Computed values

hexagonal Ti [P6_3/mmc], K impurity | PBEsol on r2SCAN geometries (remark: the same calculation in r2SCAN missed its lab check on differences between solutes; this route is in doubt) | equilibrium activation energy for diffusion by the vacancy mechanism, relative to its most stable site 2.36 eV
reaction Ru(C2H5)(Cp)* → Ru(C2H5)* + (Cp)* on Ru(10-11) | optB88-vdW//rev-vdW-DF2 (remark: the same calculation in rev-vdW-DF2 missed its lab check; an adsorbate's ring lies on the surface, and has nearly left its metal; the barrier may be too low, as DFT didn't follow the whole path) | activation energy from the adsorbed reactant 0.13 eV
bare Cu(111) surface, surface Cu atom (bonded to 9 Cu, and to Si of the adsorbate; 0.1 Å above the adsorbate-free surface's top heavy atom; one of 3 alike) beside the adsorbed product of the step SiHMe3 → SiMe3* + H*, surface coverage 1.14 nm⁻² | r2SCAN on r2SCAN+rVV10 geometries (remark: the product may have lower forms) | ground-state Bader charge of Cu -0.01 e | q_Bader(Cu) with the core hole (hole charge included) 0.50 e | range (max − min) of Cu 2p3/2 shifts over like atoms in the initial-state approximation 0.09 eV
monoclinic ZrO2 [P21/c], C on O's site next to Si on Zr's site, in its lowest form at each charge | DD-r2SCAN (remark: not checked against measurements) | (3+/2+) charge transition level above the VBM 3.22 eV | shift per unit pressure of the (+3/+2) defect level measured from the valence band edge, ET − EV -13 meV/GPa | pressure coefficient of EC − ε(+3/+2) 15 meV/GPa